When a Ga atom (neighbours O at 1.82, 1.85, 1.85 and 1.88 Å; nearest metal Zn at 2.85 Å) in a-InGaZnO₄ model prepared by cooling at 3 K/ps (quenched structure 5, no defects) is calculated with r2SCAN ΔSCF (remark: not checked against measurements; a learned potential made the glass), the XPS chemical shift ΔEb of the Ga 2p level relative to its mean in the defect-free film is -0.02 eV.
We ran LAK ΔSCF on r2SCAN geometries on a Ga atom (neighbours O at 1.85, 1.89, 1.91 and 2.28 Å; H at 1.59 Å; nearest metal Ga at 2.91 Å; 1.59 Å from the defect) at an O vacancy holding one H (charge +1; as H on metal; the missing O was bonded to 3 Ga; nearest metals Ga at 1.8 Å, Ga at 2.0 Å, Ga at 2.3 Å, Ga at 3.1 Å and Ga at 3.2 Å) in Ga₂O₃ in the amorphous state (remark: not checked against measurements; a learned potential made the glass; without the cell's charged background, about 0.2 eV higher per unit of positive charge) and found that its XPS chemical shift ΔEb of the Ga 2p level relative to its mean in the defect-free film is -0.30 eV.
When a Ga atom (bonded to 1 H at 1.84 Å and 4 N at 1.98 to 2.04 Å; bonded to the added H; 4.2 Å into the Al0.25Ga0.75N from the interface at the Ga face (0001) of GaN) (the lower in binding energy of 2 such) at interstitial H (charge -1; 4.8 Å into the Al0.25Ga0.75N from the interface at the Ga face (0001) of GaN) in a stack of fully strained Al₀.₂₅Ga₀.₇₅N on (0001) GaN is calculated with HSE06 ΔSCF (remark: atoms' shifts narrowly missed their lab check; one small model of the interface; the alloy is an ordered stand-in; includes this model's interface dipole), the ΔBE(Ga 2p) vs. the interior average of defect-free GaN is -0.59 eV.
We ran HSE06 ΔSCF on r2SCAN geometries on the Si-vacancy pair (SiAs–VAs) in zinc-blende GaAs (F4̄3m) (charge +2, atom: Ga with 1 Si at 2.33 Å and 2 As at 2.41 Å, 2.3 Å from the defect) (remark: such values missed their lab check, which had only other elements; one k-point can split like atoms by about 0.3 eV) and found that its EB(Ga 2p) − EB(Ga 2p, perfect crystal) is 0.55 eV.
We ran HSE06 ΔSCF on r2SCAN geometries on a Ga atom (neighbours O at 1.84, 1.85, 1.88 and 1.92 Å; nearest metal Ga at 2.94 Å; 2.39 Å from the defect) at an O vacancy (charge +2; the missing O was bonded to 1 In and 3 Ga; nearest metals In at 2.0 Å, Ga at 2.2 Å, Ga at 2.4 Å, Ga at 2.8 Å and Ga at 3.3 Å) in amorphous ternary oxide containing indium and gallium in a mole ratio of 1 to 5 (remark: not checked against measurements; a learned potential made the glass; includes a lasting rearrangement of the glass; without the cell's charged background, about 0.2 eV higher per unit of positive charge) and found that its XPS chemical shift ΔEb of the Ga 2p level relative to its mean in the defect-free film is 0.73 eV.
When a Ga atom (neighbours O at 1.94, 1.99, 1.99, 2.11 and 2.13 Å; H at 1.71 Å; nearest metal Ga at 2.87 Å; 1.71 Å from the defect) at an O vacancy holding two H (charge 0; as two H on metals; the missing O was bonded to 2 In and 1 Ga; nearest metals In at 1.8 Å, Ga at 2.1 Å, In at 2.4 Å, Ga at 3.1 Å and Zn at 3.4 Å) in amorphous In-Ga-Zn oxide (In:Ga:Zn = 3:1:2) is calculated with r2SCAN ΔSCF (remark: not checked against measurements; a learned potential made the glass; includes a lasting rearrangement of the glass), the XPS chemical shift ΔEb of the Ga 2p level relative to its mean in the defect-free film is -0.22 eV.
We ran PBEsol ΔSCF on r2SCAN geometries on the As-As pair (AsN–AsN) in wurtzite GaN (P6₃mc) (charge 0, atom: Ga with 2 N at 1.91 Å and 2 As at 2.25 to 2.26 Å, 2.3 Å from the defect) (remark: such values missed their lab check, which had only other elements) and found that its EB(Ga 2p) − EB(Ga 2p, perfect crystal) is -0.29 eV.